DFT results

K3Sb7O9S3 (P63)
functional: r²SCAN
theoretical E_g (direct): 2.25 eV
bandgap calculated with spin–orbit coupling (SOC): 2.06 eV
experimental value: optical gap 2.25 eV (cetineite, single crystal, 298 K, photoconductivity onset), optical gap 2.29 eV (cetineite, single crystal, 298 K, optical absorption threshold)

silver copper iron fluoride (Ag2CuFeF7) (C2/c)
functional: r2SCAN+U
electron mass parallel to the b-axis: 9.8 m_e
m_e* at 4° from a: 10 m_e
m_e* (4° from c*): 46 m_e